MgSc₂Hf (space group R-3m, #166), (11-20) surface, thickness t = 11.1 Å | optPBE-vdW | mean density of states in a window of roughly ±0.2 eV centred on E_F: 1.361 states/eV per atom
Ni₃Zn (space group I4/mmm, #139), neutral zinc vacancy defect (VZn), 32-site supercell | r2SCAN meta-GGA | mean density of states in a window of roughly ±0.4 eV centred on E_F: 0.839 states/eV per atom | spin polarization near E_F: -54.95 % | total spin magnetic moment of the cell: 10.86 Bohr magnetons | maximum spin magnetic moment on a single atom: 0.599 Bohr magnetons
CuZnBi, bismuth-site tin (SnBi) in a sheet, sublattice concentration 1/8 | r2SCAN meta-GGA (remark: doubtful) | mean density of states in a window of roughly ±0.4 eV centred on E_F: 0.253 states/eV per atom
MgPd2Zn (space group I4/mmm) | r2SCAN+SOC | mean density of states in a window of roughly ±0.4 eV centred on E_F: 0.254 states/eV per atom
MnSnS₄, 2D form | HSE06 hybrid DFT | IP: 6.9 eV
LuScNiGa (space group I4/mmm, #139) | r2SCAN meta-GGA | calculated VBM–CBM gap: 0.0 eV
TaNbCo6 (space group P4/mmm) | RPA@r2SCAN | mixing energy relative to TaCo₃ and NbCo₃ in the Pm-3m structure: 9.674 meV atom⁻¹
Ni₂SnSb (space group P-6m2, #187), neutral nickel vacancy defect (VNi), 32-site supercell | HSE06 hybrid DFT | mean density of states in a window of roughly ±0.4 eV centred on E_F: 0.377 states/eV per atom
AlB2-type HfB2 (space group P6/mmm), neutral O interstitial, 24-atom cell | r2SCAN meta-GGA | mean density of states in a window of roughly ±0.4 eV centred on E_F: 0.141 states/eV per atom
CrP (space group I41md) | r2SCAN-L | mean density of states in a window of roughly ±0.2 eV centred on E_F: 0.939 states/eV per atom | average band velocity magnitude at E_F: 2.309 10⁵ m/s
diyttrium carbide (space group Fd-3m, #227), (0 0 1) surface, thickness t = 10.2 Å | DFT-LDA (remark: doubtful: it includes the strain energy of another functional's geometry) | E_surf: 1.1 J/m^2
SrRu2GeAs (space group I4mm), Fe substituting for Ru, 1 in 10 | r2SCAN meta-GGA | mean density of states in a window of roughly ±0.4 eV centred on E_F: 0.508 states/eV per atom
NbWIr2 (space group Pmmm), neutral Nb vacancy, 32-atom cell | DFT (PBEsol) | mean density of states in a window of roughly ±0.4 eV centred on E_F: 0.777 states/eV per atom
As4TeS5 (space group Cm) | r2SCAN+D4 (remark: doubtful: it includes the strain energy of another functional's geometry) | mixing energy relative to As₂Te₃ and As₂S₃ in the C2/m structure: 11.72 meV atom⁻¹
MgCdHg₂Se₄ (space group I-42m, #121), cadmium-site thallium (TlCd), sublattice concentration 1/4 | r2SCAN+D3(BJ) | substitution energy: 1.3 eV
RuIr₃ (space group Pm-3m, #221) | DFT-LDA | mean density of states in a window of roughly ±0.2 eV centred on E_F: 0.957 states/eV per atom | average band velocity magnitude at E_F: 6.591 10⁵ m/s
SrLa₄Se₅ (space group I4/mmm, #139), (0 0 1) surface, thickness t = 15.1 Å | HSE06 hybrid DFT | mean density of states in a window of roughly ±0.2 eV centred on E_F: 0.333 states/eV per atom
Ba₃Zn₄Ge₂ (space group C2/m, #12), (1 1 0) surface, thickness t = 16.5 Å | HISS | calculated VBM–CBM gap: 0.0 eV
CaIrP, (100) slab, ~8 Å thick, indexed on the ordered crystal's axes, outermost Ca replaced by La | DFT (PBEsol) | mean density of states in a window of roughly ±0.2 eV centred on E_F: 0.543 states/eV per atom
Mo₃VTe₈ (space group P-6m2, #187) | r2SCAN meta-GGA | maximum spin magnetic moment on a single atom: 1.240 Bohr magnetons
manganese monoboride (space group Cmcm, #63), (1 0 0) surface, thickness t = 7.3 Å | SOGGA | net magnetic moment μ: 1.1 μ_B/atom
Li2HfCl6, Br substituting for Cl in a sheet, 1 in 24 | rMS-RPBEl | IP: 7.9 eV
TlTaF6 (space group Fm-3m), (001) surface, 9.4 Å film | HISS | E_vac − E_CBM: 2.3 eV
BeAg₂SnS₄ (space group I-42m, #121), (1 0 0) surface, thickness t = 10.5 Å | r2SCAN meta-GGA | calculated VBM–CBM gap: 1.0 eV